According to HSE06, monoclinic AgH3NI (space group P21/m) has a calculated band gap of 3.1 eV.